Compound & System & Functional & Remark & net Bader charge of the palladium atom in the ground state [e] & QTAIM charge of Pd in the presence of the core hole, including the hole's charge [e] \\
\hline
clean (111) surface of palladium & surface Pd atom (bonded to 9 Pd, and to C of the adsorbate; 0.2 Å above the adsorbate-free surface's top heavy atom; one of 2 alike) beside reacted AlEt3 (split into C2H5Al (on Pd) and 2 × C2H5 (on Pd)), θ = 0.95 nm⁻² & r2SCAN on r2SCAN+rVV10 geometries & other products may be lower & 0.07 & 0.21 \\